Computed values

## P4/mmm NbIr(100) on P-4m2 Ga2AsP(100) [zincblende (110)]
r²SCAN+rVV10 results
remark: this method failed a lab check: work of separation
ideal work of separation: 3.11 J/m^2

## P2₁/c ZnAs₂ (100) grown on R-3m NaInS₂ (10-14)
r²SCAN+rVV10 results
ideal work of separation: 0.38 J/m^2
shortest distance across the interface: 2.53 Å
interfacial dipole shift: 0.45 eV

## F-43m GaP (110) grown on P4₂/mnm MnF₂ (100)
r²SCAN+rVV10 results
ideal work of separation: 0.58 J/m^2
shortest distance across the interface: 1.92 Å
interfacial dipole shift: -0.51 eV

## P6₃/mmc WSe₂ (0001) grown on I-42d ZnSnAs₂ (101)
r²SCAN+rVV10 results
ideal work of separation: 0.21 J/m^2
shortest distance across the interface: 3.17 Å
interfacial dipole shift: -0.07 eV